First-principles data

PBEsol run on Mn6ScSn6 (space group P6/mmm, no. 191), Sb_Sn defect (site 3 of 3), substitution level 1/18 finished: largest spin moment on one atom = 2.263 μB
rev-vdW-DF2 run on PH4Br (phosphonium bromide) (space group P4/nmm, no. 129), isolated sheet, N = 3 layers finished: electron affinity = 3.85 eV
PBEsol run on BSn3Zr5 (space group P63/mcm, no. 193) finished: density of states within about 0.4 eV of the Fermi level = 0.615 states/eV per atom
HISS run on Au9Sn (space group C2/m), (100) surface, 18.6 Å film finished: work function = 5.09 eV
vdW-DF3-opt2 run on Sr3Pd2Ge4, (110) film, about 8 Å thick (on the ordered crystal's own axes), with Pt for the outermost Pd finished: calculated band gap = 0.00 eV
r2SCAN+D3(BJ)-ATM run on CrB-type yttrium monosilicide (space group Cmcm, no. 63), (001) face, 5.7 Å thick layer finished: surface energy = 1.46 J/m²
r2SCAN+rVV10 run on Fe3Hf2Sn (space group P63/mmc, no. 194) finished: density of states within about 0.4 eV of the Fermi level = 0.550 states/eV per atom, spin polarisation near the Fermi level = -4.33 %, largest spin moment on one atom = 2.323 μB
HSE06 run on SbSeTe (space group C2/m, no. 12), (100) face, 6.3 Å thick layer (remark: doubtful: it includes the strain energy of another functional's geometry) finished: surface energy = 0.20 J/m²
PBEsol run on AlCuNiZr (space group F-43m, no. 216), (110) face, 6.5 Å thick layer finished: surface energy = 1.96 J/m²
r2SCAN run on YNi2Zn4 (space group I4/mmm) finished: volume = 14.5 Å³ per atom
r2SCAN+D3(BJ) run on VS2 (vanadium disulfide) (space group R3m, no. 160) finished: density = 3.667 g/cm³, mean distance to the nearest neighbour = 2.351 Å, mean distance from V to its 6 nearest neighbours = 2.352 Å
PBEsol run on La4ScY4 (space group I4/mmm, no. 139) (remark: without LO-TO splitting) finished: top optical phonon = 151 cm⁻¹
r2SCAN+rVV10 run on LaIrO4 (space group P21/c), (001) surface, 7.4 Å film finished: work function = 4.56 eV
HSE12s run on CoIr2Sc3Sn3 (space group P-62m, no. 189) finished: density of states within about 0.4 eV of the Fermi level = 0.280 states/eV per atom, spin polarisation near the Fermi level = -9.16 %, largest spin moment on one atom = 1.409 μB
r2SCAN run on LaPbO2Cl (space group P21/m), (010) surface, 8.2 Å film finished: calculated band gap = 3.46 eV
MGGAC run on LaY2Ga6 (space group P-31m), neutral La-on-Y antisite, 27-atom cell finished: density of states within about 0.4 eV of the Fermi level = 0.397 states/eV per atom